Computed values

We ran transition-state theory on HSE06-D3(BJ)//r2SCAN+rVV10 on the reaction Ru(PhEt)(Et-chd) → Ru(PhEt)* + Et-chd (Ru(PhEt)(Et-chd) = (1-ethyl-1,4-cyclohexadiene)(ethylbenzene)ruthenium) at a full inhibitor layer of acetic acid (bound by AcOH + OH* → C2H3O2* + H2O; 3.4 per nm²), less one molecule per cell, on amorphous SiO2 with 4.1 OH per nm² (1.45 nm² cell, gas at 10 Pa) (remark: not checked against measurements; from a constrained structure, not a true saddle; one patch of a glass that a learned potential made; the constraint may raise the top; the slab has a lower form; the true top may be higher; with estimated vibrations) and found that its log10 of the reaction probability at 250 °C is -24.0.

We ran HSE06 on r2SCAN geometries on a Zn atom (bonded to 5 O at 1.89 to 2.20 Å) in melt-quenched amorphous InGaZnO4 (quench rate 270 K/ps) (defect-free, quenched sample 7) (remark: such values missed their lab check; a learned potential made the glass) and found that its C_Q(⁶⁷Zn) is -6.9 MHz.